Calculated properties

Compound  System  Theory  Remark  Segregation energy at the most stable site, relative to the most stable site in bulk Cu (negative = bound) [eV]
F at the Σ5 (001) twist grain boundary in fcc Cu  1.56 solute atoms per nm²  RPBE  the same calculation in r2SCAN missed its lab check  -0.64